## zinc-blende SiGe, interstitial W, an ordered alloy, charge +1, spin 1/2, about C3v symmetry, nucleus: Si with 4 Ge at 2.39 to 2.40 Å, 4.62 Å from the atom with the most spin, mean of 3 alike
DFT-HSE06 results
remark: sensitive to the k-mesh; the isotropic part lacks core polarization
isotropic ²⁹Si hyperfine coupling a: -5.87 MHz
axial ²⁹Si hyperfine coupling b (A∥ = a + 2b): -0.35 MHz

## 4H-SiC, Ru on the Si site, 4H polytype, charge +1, spin 1/2, on the hexagonal site of Si, about C1 symmetry, nucleus: Si with 4 C at 1.88 to 1.91 Å, 3.11 Å from the atom with the most spin
DFT-HSE06 results
remark: sensitive to the k-mesh; the isotropic part lacks core polarization
isotropic ²⁹Si hyperfine coupling a: -24.4 MHz
axial ²⁹Si hyperfine coupling b (A∥ = a + 2b): -4.26 MHz